Simulation summary

## NaPbTlBr6 (P312)
SevenNet-l3i5+D3(BJ) (machine-learned potential) results
frequency of the lowest Γ-point optical mode (negative values denote imaginary frequencies): 12.67 cm-1